Sc3Ni2Cu (P-3m1)
functional: PBEsol
lowest optical phonon at the zone centre (negative if imaginary): 74.89 cm⁻¹

Ca2InBi5 (I4/mmm)
functional: PET-OMat-S (machine-learned potential)
lowest optical phonon at the zone centre (negative if imaginary): 37.66 cm⁻¹

CsRbMgH4 (Cmcm)
functional: PET-OMat-S (machine-learned potential)
lowest optical phonon at the zone centre (negative if imaginary): 60.96 cm⁻¹

LaVS4 (I41/a)
functional: optPBE-vdW
lowest optical phonon at the zone centre (negative if imaginary): 44.04 cm⁻¹

TaVIr10 (Imm2)
functional: PET-OMat-S (machine-learned potential)
lowest optical phonon at the zone centre (negative if imaginary): 105.4 cm⁻¹

TaPd7 (I4/mmm)
functional: EAM (force field)
lowest optical phonon at the zone centre (negative if imaginary): 89.47 cm⁻¹

YSb2O4Cl (P4/mmm)
functional: MACE-MPA-0 (machine-learned potential)
lowest optical phonon at the zone centre (negative if imaginary): 68.72 cm⁻¹

In2Ga2PSb3 (P4mm)
functional: PET-OMAD-S (machine-learned potential)
lowest optical phonon at the zone centre (negative if imaginary): -62.01 cm⁻¹

In2SSe2 (Cc)
functional: PET-OMat-S (machine-learned potential)
lowest optical phonon at the zone centre (negative if imaginary): 38.25 cm⁻¹

Nb2Au4Cd3 (P-3m1)
functional: PET-MAD-S 1.6 (machine-learned potential)
lowest optical phonon at the zone centre (negative if imaginary): 48.27 cm⁻¹

Ga2Al4As3Bi3 (P3m1)
functional: PET-OMat-S (machine-learned potential)
lowest optical phonon at the zone centre (negative if imaginary): 27.00 cm⁻¹

C5H13Cl3N2Mn (P21)
functional: SevenNet-0+D3(BJ) (machine-learned potential)
lowest optical phonon at the zone centre (negative if imaginary): 27.45 cm⁻¹

Co2Ti3Al3 (P4/mmm)
functional: r²SCAN
lowest optical phonon at the zone centre (negative if imaginary): 98.34 cm⁻¹

UIrSi2 (Immm)
functional: PET-OMat-S (machine-learned potential)
lowest optical phonon at the zone centre (negative if imaginary): 36.09 cm⁻¹

Ru2V2CN3 (Cmmm)
functional: PET-OMat-S (machine-learned potential)
lowest optical phonon at the zone centre (negative if imaginary): -255.3 cm⁻¹

Si2PN3 (P21)
functional: MACE-MPA-0 (machine-learned potential)
lowest optical phonon at the zone centre (negative if imaginary): -173.4 cm⁻¹